Computed values

Q: What does HSE06 give for lanthanum incorporated on the zirconium sublattice in monoclinic ZrO2 (P21/c) (charge 0, spin 1/2, about C1 symmetry, nucleus: Zr with 7 O at 2.03 to 2.33 Å, 3.93 Å from the atom with the most spin) (remark: a lower, rearranged state exists; the isotropic part is numerically unsure by about 3 MHz; the isotropic part lacks core polarization)?
A: The isotropic ⁹¹Zr hyperfine coupling a is -6.15 MHz.

Q: What does r2SCAN on HSE06 geometries give for carbon incorporated on the oxygen sublattice next to a vacancy on the oxygen sublattice in ordered Hf0.5Zr0.5O2 (Pc) (polar orthorhombic phase, Hf and Zr in alternate (001) planes, charge +1, spin 1/2, on the O site with 2 Hf and 2 Zr at a mean 2.19 Å and the O site with 2 Hf and 2 Zr at a mean 2.19 Å, about C1 symmetry, nucleus: Zr with 6 O at 2.06 to 2.28 Å and 1 C at 2.32 Å, 2.32 Å from the atom with the most spin) (remark: this charge is never the stable one; the isotropic part is numerically unsure by about 3 MHz; the isotropic part lacks core polarization; in a test radical the isotropic part was over 25% off the all-electron value)?
A: The isotropic ⁹¹Zr hyperfine coupling a is -41.6 MHz.